First-principles data

We ran r2SCAN+rVV10 on Pt_3 cluster on monolayer MoTe2 (energetically preferred flat adsorption geometry) and found that its shortest Pt-Pt distance within the cluster is 2.76 Å, its shortest distance to a surface Te atom is 2.52 Å, its net Bader charge on the cluster is -1.13 e, its net Hirshfeld spin moment on the cluster is 0.0 μB and its adhesion energy against the free cluster frozen in this shape (positive if bound) is 5.71 eV.